Formula; Space group; System; Functional; Remark; Highest Γ-point phonon frequency [cm⁻¹]
Sc4Sb3S; Cmmm; on the lattice of Sc4As3S; HSE06 hybrid DFT; without LO-TO splitting; 340